Q: What does PBEsol ΔSCF on r2SCAN+rVV10 geometries give for a surface Al atom (bonded to 5 O, and to Br of the adsorbate; 0.1 Å below the adsorbate-free surface's top heavy atom) beside reacted HBr (split into Br (on Al) and H (on O)) on pristine α-Al2O3(1-102) (surface concentration Γ = 0.82 nm⁻²) (remark: its lab check passed, but had no case like this; other products may be lower)?
A: The core-level Al 2p3/2 binding-energy shift (relative to the substrate's own line) is 0.04 eV.